Simulation summary

Within PBEsol, Li diffusion along the Σ11 (113)[1-10] symmetric tilt grain boundary in fcc Rh (remark: the same calculation in r2SCAN missed its lab check) is found to have an energy of substitutional Li above the most favourable Li configuration there of 0.00 eV, an energy of the Li_Rh–V_Rh pair relative to the most stable Li state there of 1.51 eV and an energy of the Li interstitial/interstitialcy relative to the lowest-energy Li configuration there of 1.46 eV.